DFT results

r2SCAN run on NaLiSnF6 (space group P312) finished: CBM effective mass = 0.75 mₑ
HSE06@PBE run on ordered Hf0.75Zr0.25O2 (space group P-4m2), (001) in-plane biaxial strain of -2% finished: calculated lowest direct band-gap energy E_dir = 6.510 eV
PET-MAD-S 1.6+D3(BJ) (machine-learned potential) run on TiSn3SSe7 (space group P3m1) finished: enthalpy of formation = -0.7 eV/atom
MS-PBEl run on Hf2NbSe3Te3 (space group P3m1), -1% biaxial strain in the (0001) plane finished: electronic density of states near the Fermi level (within about 0.2 eV) = 0.430 states/eV per atom
r2SCAN run on MnSeO4 (space group Cmcm), -2.25% biaxial strain in the (001) plane finished: cell length a = 5.448 Å, length of lattice vector b = 8.163 Å, c lattice constant = 6.949 Å, volumetric mass density = 4.254 g cm⁻³, average distance from each atom to its closest neighbor = 1.724 Å, distance from oxygen to the closest atom in its first coordination shell = 1.637 Å [observed: unstrained MnSeO4 (α, NiSO4 type, Cmcm): density = 4.175 g/cm³ (X-ray density)]
r2SCAN run on ordered Sn0.8Ge0.2Te (space group I4), (001) in-plane biaxial strain of +2% finished: calculated lowest direct band-gap energy E_dir = 0.731 eV
r2SCAN+rVV10 run on Y2CoPt3Si4 (space group P-4m2) finished: volume per atom = 16 Å3/atom
PET-OMat-S (machine-learned potential) run on Rh2Ni3 (space group Immm) finished: enthalpy of formation = 0.0 eV/atom